Computed values

Formula & Case & Method & Remark & Result \\
\hline
amorphous InGaZnO4 & O atom (bonded to 2 In and 2 Zn; 3.48 Å from the defect) at an O vacancy (charge +2; the missing O was bonded to 2 In, 1 Ga and 1 Zn; nearest metals In at 2.3 Å, In at 2.3 Å, Zn at 2.5 Å, Ga at 2.9 Å and Ga at 3.2 Å) & HSE06 on r2SCAN geometries & such values missed their lab check; a learned potential made the glass; the sign means little, as η is near 1 & ¹⁷O QCC (C_Q) 1.77 MHz \\
amorphous In-Zn oxide (In:Zn = 1:5) & O atom (bonded to 4 Zn; 2.77 Å from the defect) at interstitial H (charge -1; as a hydroxyl; nearest metals Zn at 2.4 Å, Zn at 2.5 Å, Zn at 2.5 Å, Zn at 2.6 Å and Zn at 2.7 Å) & HSE06 on r2SCAN geometries & such values missed their lab check; a learned potential made the glass; metals trap two of the electrons, and in HSE06 such forms are almost never as stable as charge +1; includes a lasting rearrangement of the glass & ¹⁷O QCC (C_Q) 1.94 MHz \\
amorphous In-Zn oxide (In:Zn = 2:1) & O atom (bonded to 3 In and 1 Zn; 2.87 Å from the defect) at interstitial H (charge -1; as a hydroxyl; nearest metals In at 2.5 Å, Zn at 2.6 Å, In at 2.7 Å, In at 2.9 Å and In at 2.9 Å) & r2SCAN meta-GGA & such values missed their lab check; a learned potential made the glass; it may ionize in a larger cell; metals trap two of the electrons, and in HSE06 such forms are almost never as stable as charge +1; includes a lasting rearrangement of the glass; the sign means little, as η is near 1 & ¹⁷O QCC (C_Q) 1.98 MHz; EFG tensor asymmetry 0.99 \\
a-GaZnO (Ga:Zn = 1:2) & O atom (bonded to 2 Ga and 1 Zn at 1.80 to 2.30 Å), melt-quench model no. 1, without defects & r2SCAN meta-GGA & such values missed their lab check; a learned potential made the glass & ¹⁷O QCC (C_Q) -4.53 MHz; EFG tensor asymmetry 0.86 \\
a-InGaO (In:Ga = 2:1) & O atom (bonded to 1 In and 2 Ga at 1.84 to 2.18 Å), melt-quench model no. 1, without defects & r2SCAN meta-GGA & such values missed their lab check; a learned potential made the glass & ¹⁷O QCC (C_Q) 3.87 MHz; EFG tensor asymmetry 0.54 \\
amorphous In-Ga-Zn oxide (In:Ga:Zn = 5:1:6) & O atom (bonded to 2 In and 2 Zn; 3.47 Å from the defect) at interstitial H (charge +1; as a hydroxyl; nearest metals Zn at 2.3 Å, In at 2.4 Å, In at 2.5 Å, Zn at 2.6 Å and In at 3.0 Å) & HSE06 on r2SCAN geometries & such values missed their lab check; a learned potential made the glass & ¹⁷O QCC (C_Q) -3.75 MHz \\
amorphous In-Ga-Zn oxide (In:Ga:Zn = 2:1:2) & O atom (bonded to 2 In and 1 Zn; 3.92 Å from the defect) at interstitial H (charge -1; as H on metal; nearest metals Zn at 1.6 Å, In at 2.0 Å, Zn at 2.8 Å, Zn at 3.5 Å and Zn at 3.6 Å) & HSE06 on r2SCAN geometries & such values missed their lab check; a learned potential made the glass; usually not the lowest form at this charge & ¹⁷O QCC (C_Q) 5.66 MHz \\
a-InGaZnO (In:Ga:Zn = 5:1:3) & O atom (bonded to 2 In and 2 Zn; 2.96 Å from the defect) at interstitial H (charge -1; as a hydroxyl; nearest metals Zn at 2.6 Å, In at 2.8 Å, In at 2.9 Å, In at 3.1 Å and In at 3.1 Å) & LAK on r2SCAN geometries & such values missed their lab check; a learned potential made the glass; metals trap two of the electrons, and in HSE06 such forms are almost never as stable as charge +1; includes a lasting rearrangement of the glass & ¹⁷O QCC (C_Q) 2.40 MHz \\
amorphous In-Ga oxide (In:Ga = 1:5) & O atom (bonded to 1 In and 2 Ga at 1.83 to 2.23 Å), defect-free, quenched sample 2 & r2SCAN with semicore states & such values missed their lab check; a learned potential made the glass & ¹⁷O QCC (C_Q) 4.70 MHz \\
a-InGaZnO (In:Ga:Zn = 3:1:2) & O atom (bonded to 1 In and 2 Zn at 1.92 to 2.05 Å), melt-quench model no. 1, without defects & HSE06 on r2SCAN geometries & such values missed their lab check; a learned potential made the glass & ¹⁷O QCC (C_Q) 4.81 MHz \\
a-InZnO (In:Zn = 1:3) & O atom (bonded to 1 In and 3 Zn; 2.74 Å from the defect) at an O vacancy (charge 0; the missing O was bonded to 1 In and 3 Zn; nearest metals Zn at 1.6 Å, Zn at 1.8 Å, In at 1.9 Å, Zn at 3.1 Å and Zn at 3.2 Å) & LAK on r2SCAN geometries & such values missed their lab check; a learned potential made the glass; it may ionize in a larger cell & ¹⁷O QCC (C_Q) -1.95 MHz \\
a-GaZnO (Ga:Zn = 1:5) & O atom (bonded to 4 Zn; 3.00 Å from the defect) at an O vacancy holding one H (charge -1; as H on metal; the missing O was bonded to 1 Ga and 2 Zn; nearest metals Zn at 1.8 Å, Zn at 2.1 Å, Zn at 2.7 Å, Zn at 2.7 Å and Ga at 2.9 Å) & LAK on r2SCAN geometries & such values missed their lab check; a learned potential made the glass; metals trap two of the electrons, and in HSE06 such forms are almost never as stable as charge +1 & ¹⁷O QCC (C_Q) 1.18 MHz \\
amorphous In-Ga-Zn oxide (In:Ga:Zn = 1:3:2) & O atom (bonded to 2 Ga and 1 Zn; 3.56 Å from the defect) at an O vacancy holding one H (charge +1; as H on metal; the missing O was bonded to 1 In, 1 Ga and 2 Zn; nearest metals Ga at 1.8 Å, Zn at 1.9 Å, In at 2.4 Å, Zn at 2.6 Å and Ga at 3.6 Å) & HSE06 on r2SCAN geometries & such values missed their lab check; a learned potential made the glass & ¹⁷O QCC (C_Q) 5.95 MHz \\
a-In$_2$O$_3$ & O atom (bonded to 4 In; 2.53 Å from the defect) at interstitial H (charge +1; as a hydroxyl; nearest metals In at 2.7 Å, In at 2.7 Å, In at 2.7 Å, In at 2.8 Å and In at 2.9 Å) & r2SCAN meta-GGA & such values missed their lab check; a learned potential made the glass & ¹⁷O QCC (C_Q) 2.16 MHz; EFG tensor asymmetry 0.67 \\
amorphous In-Ga oxide (In:Ga = 3:1) & O atom (bonded to 1 In and 2 Ga; to 2 In and 1 Ga without the defect; 2.92 Å from the defect) at interstitial H (charge -1; as a hydroxyl; nearest metals Ga at 2.5 Å, In at 2.6 Å, In at 2.9 Å, Ga at 3.0 Å and In at 3.1 Å) & r2SCAN meta-GGA & such values missed their lab check; a learned potential made the glass; metals trap two of the electrons, and in HSE06 such forms are almost never as stable as charge +1 & ¹⁷O QCC (C_Q) 5.47 MHz; EFG tensor asymmetry 0.31 \\
a-InZnO (In:Zn = 1:1) & O atom (bonded to 3 In and 1 Zn; 3.05 Å from the defect) at interstitial H (charge +1; as a hydroxyl; nearest metals Zn at 2.2 Å, Zn at 2.3 Å, In at 2.4 Å, Zn at 2.8 Å and In at 2.9 Å) & HSE06 on r2SCAN geometries & such values missed their lab check; a learned potential made the glass; the sign means little, as η is near 1 & ¹⁷O QCC (C_Q) -1.96 MHz \\
a-InGaZnO (In:Ga:Zn = 1:2:1) & O atom (bonded to 2 Ga and 1 Zn; 2.83 Å from the defect) at an O vacancy (charge +2; the missing O was bonded to 3 Ga; nearest metals Ga at 2.0 Å, Ga at 2.1 Å, Ga at 2.2 Å, Zn at 2.7 Å and Zn at 3.1 Å) & r2SCAN meta-GGA & such values missed their lab check; a learned potential made the glass & ¹⁷O QCC (C_Q) 4.29 MHz; EFG tensor asymmetry 0.17 \\
a-InZnO (In:Zn = 1:2) & O atom (bonded to 4 In; 3.19 Å from the defect) at an O vacancy (charge 0; the missing O was bonded to 3 In and 1 Zn; nearest metals In at 1.2 Å, Zn at 2.1 Å, In at 2.3 Å, In at 3.1 Å and In at 3.2 Å) & HSE06 on r2SCAN geometries & such values missed their lab check; a learned potential made the glass; the structure isn't a minimum in HSE06 & ¹⁷O QCC (C_Q) 4.88 MHz \\
a-InGaZnO (In:Ga:Zn = 1:4:1) & O atom (bonded to 1 In and 2 Ga; 3.70 Å from the defect) at an O vacancy (charge +2; the missing O was bonded to 2 In and 1 Ga; nearest metals Ga at 2.2 Å, In at 2.5 Å, In at 2.6 Å, Ga at 3.1 Å and In at 3.4 Å) & HSE06 on r2SCAN geometries & such values missed their lab check; a learned potential made the glass & ¹⁷O QCC (C_Q) 6.70 MHz \\
a-GaZnO (Ga:Zn = 1:1) & O atom (bonded to 1 Ga and 3 Zn; 2.75 Å from the defect) at interstitial H (charge -1; as a hydroxyl; nearest metals Ga at 2.2 Å, Ga at 2.4 Å, Zn at 2.4 Å, Zn at 2.6 Å and Zn at 2.7 Å) & r2SCAN meta-GGA & such values missed their lab check; a learned potential made the glass; metals trap two of the electrons, and in HSE06 such forms are almost never as stable as charge +1; includes a lasting rearrangement of the glass & ¹⁷O QCC (C_Q) -2.68 MHz; EFG tensor asymmetry 0.59 \\
a-InGaZnO (In:Ga:Zn = 1:3:6) & O atom (bonded to 1 Ga and 2 Zn; 2.67 Å from the defect) at interstitial H (charge -1; as H on metal; nearest metals Zn at 1.6 Å, Ga at 2.4 Å, Zn at 2.8 Å, Zn at 2.9 Å and Zn at 3.0 Å) & HSE06 on r2SCAN geometries & such values missed their lab check; a learned potential made the glass; usually not the lowest form at this charge & ¹⁷O QCC (C_Q) 4.49 MHz \\
a-Ga$_2$O$_3$ & O atom (bonded to 3 Ga; 3.72 Å from the defect) at interstitial H (charge +1; as a hydroxyl; nearest metals Ga at 2.5 Å, Ga at 2.7 Å, Ga at 2.8 Å, Ga at 2.8 Å and Ga at 2.8 Å) & HSE06 on r2SCAN geometries & such values missed their lab check; a learned potential made the glass & ¹⁷O QCC (C_Q) 3.57 MHz \\
a-InGaO (In:Ga = 1:1) & O atom (bonded to 2 In and 1 Ga at 1.85 to 2.15 Å) (the lower in coupling of 2 such), melt-quench model no. 4, without defects & LAK on r2SCAN geometries & such values missed their lab check; a learned potential made the glass & ¹⁷O QCC (C_Q) 3.54 MHz \\
a-InGaZnO (In:Ga:Zn = 4:2:3) & O atom (bonded to 1 In, 1 Ga and 2 Zn; 3.63 Å from the defect) at an O vacancy (charge +2; the missing O was bonded to 1 In, 2 Ga and 1 Zn; nearest metals In at 2.2 Å, Ga at 2.2 Å, Ga at 2.4 Å, Zn at 3.1 Å and Ga at 3.2 Å) & r2SCAN meta-GGA & such values missed their lab check; a learned potential made the glass; the structure isn't a minimum in HSE06 & ¹⁷O QCC (C_Q) 2.01 MHz; EFG tensor asymmetry 0.53 \\